First-principles data

r2SCAN predicts that C diffusion along the Σ5(210)[001] STGB in fcc Rh (remark: this method missed its lab check) has a segregation energy from the energetically most favorable site in bulk rhodium (negative if exothermic) of -1.04 eV.